Computed values

Q: What does rev-vdW-DF2//r²SCAN+rVV10 give for the reaction O-Sn(iPr)(NMe2)2* + H2O → O-Sn(iPr)(NMe2)(OH)* + HNMe2 (co-reactant's ligand exchange; following O-H* + Sn(iPr)(NMe2)3 → O-Sn(iPr)(NMe2)2* + HNMe2; the grafted Sn is bonded to one O of the surface) on α-cristobalite SiO2(101) at a hydroxyl coverage of 4.9 nm⁻² (one OH per silanol Si) (1.63 nm² surface cell) (remark: r2SCAN+rVV10 missed its lab check on barriers)?
A: The activation barrier (from the adsorbed state) is 0.14 eV, the transition-state energy (relative to the separated reactants) is -0.51 eV, the reverse barrier (from the adsorbed products) is 0.20 eV and the overall barrier (largest rise from any state to a later one, desorption included) is 0.65 eV.